First-principles data

Ni1 Si2 (#225), pressure: 4.5 GPa / revPBE / density of states within about 0.2 eV of the Fermi energy 0.291 states/eV per atom / average Fermi velocity 6.584 10⁵ m/s
KNbO3 (P4mm), -2.4% biaxial strain in the (001) plane, other dimensions held / GW (G0W0 from LDA) / calculated minimum direct energy gap 4.129 eV
In3GaTe4 (P3m1) / PET-OMat-S+D3(BJ) (machine-learned potential) / volume per atom 34 A^3/atom
Ca1 Hf2 O6 Sr1 (#99) / PBE (remark: doubtful: it includes the strain energy of another functional's geometry) / formation energy -3.2 eV atom⁻¹